Relaxed structures from a DFT study of H2 adsorbed on bare GaN(10-10)

They can include metastable forms and reference structures, such as a clean host or a free molecule. Learned potentials proposed many of the starting structures, and made any amorphous part.

A slab (Ga48H2N48), relaxed in r2SCAN+rVV10 with the first 48 atoms held:
98
Lattice="10.8451 0 0 -4.9375 9.0948 0 0 0 26" pbc="T T F"
N 8.517 0.959 5
N 0.464 2.475 5
N 3.256 3.991 5
N 6.048 5.507 5
N -2.005 7.022 5
N 0.787 8.538 5
Ga 1.319 0.9 5.248
Ga 4.111 2.416 5.248
Ga 6.903 3.932 5.249
Ga -1.15 5.448 5.248
Ga 1.642 6.963 5.248
Ga 4.434 8.479 5.248
Ga 6.825 0.746 5.797
Ga -1.228 2.262 5.797
Ga 1.564 3.777 5.797
Ga 4.356 5.293 5.797
Ga -3.697 6.809 5.797
Ga -0.904 8.325 5.797
N 3.105 0.939 5.881
N 5.897 2.455 5.882
N -2.155 3.97 5.882
N 0.637 5.486 5.881
N 3.429 7.002 5.881
N -4.624 8.518 5.881
N 7.118 0.207 7.729
N -0.935 1.723 7.729
N 1.857 3.238 7.729
N 4.649 4.754 7.729
N -3.404 6.27 7.729
N -0.612 7.786 7.729
Ga -0.011 0.02 7.779
Ga 2.781 1.536 7.779
Ga 5.574 3.052 7.779
Ga -2.48 4.567 7.779
Ga 0.313 6.083 7.779
Ga 3.105 7.599 7.779
N 1.699 0.199 8.649
Ga 8.215 1.515 8.622
N 4.491 1.715 8.649
Ga 0.163 3.03 8.622
N 7.283 3.232 8.65
Ga 2.955 4.546 8.622
N -0.769 4.747 8.649
Ga 5.747 6.062 8.622
N 2.023 6.262 8.649
Ga -2.306 7.577 8.622
N 4.815 7.778 8.649
Ga 0.486 9.093 8.622
Ga 1.4 0.75 10.507
N 8.513 0.953 10.479
Ga 4.194 2.269 10.509
N 0.465 2.472 10.479
Ga 6.977 3.797 10.506
N 3.264 3.991 10.479
Ga -1.08 5.318 10.494
N 6.06 5.515 10.483
Ga 1.715 6.827 10.505
N -2.004 7.021 10.473
Ga 4.512 8.329 10.509
N 0.774 8.532 10.483
Ga 6.798 0.771 11.345
Ga 9.599 2.283 11.332
Ga 1.557 3.804 11.332
Ga 4.351 5.33 11.345
N 3.092 0.97 11.389
N 5.891 2.484 11.403
N -2.153 3.997 11.41
N 0.612 5.499 11.41
Ga -3.693 6.858 11.39
N 3.407 7.023 11.403
Ga -0.948 8.349 11.39
N 6.202 8.546 11.389
N 7.129 0.178 13.244
N 9.917 1.685 13.233
N 1.885 3.212 13.233
N 4.666 4.729 13.244
N -3.381 6.273 13.243
N -0.627 7.769 13.243
Ga 2.8 1.455 13.325
Ga 5.586 3.017 13.339
Ga 8.305 4.557 13.273
Ga 0.354 6.129 13.273
Ga 3.126 7.57 13.339
Ga -4.892 9.055 13.324
Ga 0.14 3.072 13.849
Ga 5.331 0.129 13.869
Ga 8.129 1.651 13.866
Ga 2.887 4.694 13.866
Ga 5.688 6.21 13.869
N 1.697 0.202 14.125
N 4.492 1.714 14.124
N 7.293 3.236 14.14
N -0.753 4.715 14.113
N 2.013 6.257 14.14
N 4.815 7.778 14.124
Ga -2.349 7.655 14.3
H -0.898 4.984 15.086
H -1.999 7.013 15.685
